| Formula | Symmetry | System | Method | Remark | Result |
|---|---|---|---|---|---|
| In2GaAs2Sb | No. 119 | Pb-for-In substitution (Pb_In), on 1 of 10 sublattice sites | r2SCAN meta-GGA | - | substitution energy 1.27 eV |
| NbNi3 | - | (001) film, about 14 Å thick, with Sn for the outermost Nb | r2SCAN meta-GGA | - | E_vac − EF 4.65 eV |
| CsRb4F5 | C2/m | neutral F vacancy (next to 1 Cs and 5 Rb), 30-atom cell | r2SCAN meta-GGA | - | net spin magnetisation per cell 1 Bohr magnetons; largest atomic spin magnetic moment 0.026 Bohr magnetons |
| BaPdAgSb2 | No. 129 | neutral Ba vacancy (V_Ba), supercell of 30 atoms | r2SCAN meta-GGA | - | mean density of states in a window of roughly ±0.4 eV centred on EF 0.410 states/eV per atom |
| TiSi | No. 63 | (010) surface, 18.6-Å-thick slab | HSE06 hybrid DFT | - | mean density of states in a window of roughly ±0.2 eV centred on EF 0.462 states/eV per atom |
| In7As5Sb2 | No. 12 | S-for-Sb substitution (S_Sb), on 1 of 4 sublattice sites | HSE06 hybrid DFT | - | substitution energy -1.53 eV |
| SnSi7C8 | C2 | - | r²SCAN+D3(BJ) | - | calculated widest gap in the density of states around EF 1.835 eV; calculated E_gap (HOMO-LUMO) 1.835 eV |
| Ta3Cr | No. 123 | (110) surface, 4.5-Å-thick slab | HISS+SOC | doubtful | mean density of states in a window of roughly ±0.2 eV centred on EF 0.911 states/eV per atom |
| Y8Sb3PTe4 | No. 166 | neutral Y vacancy (V_Y) (next to 3 Sb and 3 Te), supercell of 32 atoms | r²SCAN+SOC | - | mean density of states in a window of roughly ±0.4 eV centred on EF 0.332 states/eV per atom |
| LiCaUF8 | No. 82 | Mo-for-U substitution (Mo_U), on 1 of 4 sublattice sites | HSE06 hybrid DFT | doubtful: it includes the strain energy of another functional's geometry | substitution energy 7.50 eV |
| MgGa2Te4 | No. 121 | (101) surface, 16.1-Å-thick slab | HSE06 hybrid DFT | - | E_vac − E_CBM 4.14 eV |
| orthorhombic PtSi | Pnma | - | HSE12s | - | mean density of states in a window of roughly ±0.4 eV centred on EF 0.206 states/eV per atom |
| ordered NiGe0.5Si0.5 | No. 26 | (010) surface, 11.3-Å-thick slab | DFT-LDA | - | mean density of states in a window of roughly ±0.2 eV centred on EF 0.487 states/eV per atom |
| La2Rh4ZnGa3 | No. 115 | neutral Rh vacancy (V_Rh) (site 2 of 3), supercell of 30 atoms | r²SCAN+rVV10+SOC | - | mean density of states in a window of roughly ±0.4 eV centred on EF 0.530 states/eV per atom |
| MgPb3Se2Te2 | No. 160 | - | HSE06 hybrid DFT | - | calculated widest gap in the density of states around EF 0.938 eV; calculated E_gap (HOMO-LUMO) 0.938 eV |
| LaFeSi2 | No. 63 | (100) surface, 10.3-Å-thick slab | r²SCAN+rVV10 | doubtful: it includes the strain energy of another functional's geometry | surface energy 1.48 J/m^2 |
| TaB2 | No. 164 | - | r2SCAN meta-GGA | - | mean density of states in a window of roughly ±0.4 eV centred on EF 0.324 states/eV per atom |
| VPd2NiGe2 | P-4m2 | (001) surface, 19.9 Å film | optB88-vdW | - | mean density of states in a window of roughly ±0.2 eV centred on EF 0.794 states/eV per atom; spin polarization near the Fermi level -7.53 %; largest atomic spin magnetic moment 1.589 Bohr magnetons |
| ordered In0.75Al0.25Sb | No. 12 | (100) surface, 21.0-Å-thick slab | SCAN+rVV10 | - | E_vac − EF 4.58 eV |
| Ba2TiPbO6 | No. 225 | - | r2SCAN meta-GGA | - | calculated widest gap in the density of states around EF 1.889 eV; calculated E_gap (HOMO-LUMO) 1.889 eV |
| L12 NbRu3 | No. 221 | Al-for-Nb substitution (Al_Nb), with 12.5% aluminum | DFT (PBEsol) | - | mean density of states in a window of roughly ±0.4 eV centred on EF 1.120 states/eV per atom |
| ordered CdSe0.5Te0.5 | No. 122 | - | GLLB-SC | - | calculated E_gap 1.25 eV |
| Cs4RuO4 | C2/m | (010) surface, 13.2 Å film | BEEF-vdW | - | E_vac − E_CBM 2.69 eV |
| K2Pt | Fm-3m | - | HSE06 hybrid DFT | - | formation energy -0.01 eV/atom |
| Cu2GeS3 | No. 44 | (100) surface, 9.4-Å-thick slab | r²SCAN+SOC | doubtful: it includes the strain energy of another functional's geometry | surface energy 0.40 J/m^2 |
| CoCu6Al | No. 123 | neutral Co vacancy (V_Co), supercell of 32 atoms | r2SCAN meta-GGA | - | average displacement of first-nearest-neighbor atoms away from the defect site -0.024 Å; largest displacement of a host atom 0.036 Å |
| Ti6ZnGa | P4/mmm | neutral Zn-on-Ti antisite (next to 4 Ga and 8 Ti), 32-atom cell, from the pure elements | DFT (PBEsol) | - | E_f 0.25 eV |
| CaFeIrP2 | I-4m2 | neutral Ir vacancy, 25-atom cell, from the pure elements | r2SCAN meta-GGA | - | E_f 1.03 eV |
| Ti2InS | No. 160 | (11-20) surface, 10.0-Å-thick slab | DFT (PBEsol) | - | surface energy 1.41 J/m^2 |
| Mg3PtPd | No. 63 | (110) surface, 8.8-Å-thick slab | optPBE-vdW | - | calculated E_gap 0.00 eV |
| tetragonal U3Si | - | (101) surface, 4.8-Å-thick slab | HSE06 hybrid DFT | - | mean density of states in a window of roughly ±0.2 eV centred on EF 1.093 states/eV per atom |
| ordered Hf1.5Zr0.5N | No. 164 | W-for-Zr substitution (W_Zr), on 1 of 6 sublattice sites | PET-OMat-S (machine-learned potential) | - | substitution energy 1.58 eV |